Simulation summary

Within DD-PBE0 on HSE06 geometries, the H_i–Ti_Hf pair in o-HfO2 in Pca21, No. 29 (charge -3, spin 1, about C1 symmetry) (remark: the electron may be partly the host's own) is found to have an integrated spin density summed over all H sites of 0.02 electrons, an integrated spin density summed over all Hf sites of 0.08 electrons, an integrated spin density summed over all O sites of 0.23 electrons and an integrated spin density summed over all Ti sites of 1.67 electrons.